| crystal | space group | method | remark | conduction-band effective mass [m₀] |
|---|---|---|---|---|
| CsSn₂F₅ | No. 139 | r²SCAN | doubtful | 0.43 |
| Ca2Zn3CdSe2Te4 | C2 | vdW-DF2 | - | 0.11 |
| Pb₂Ag₂SeTeF₂ | No. 99 | TASK | - | 0.82 |
| LuWN₃ | No. 11 | HSE | - | 0.45 |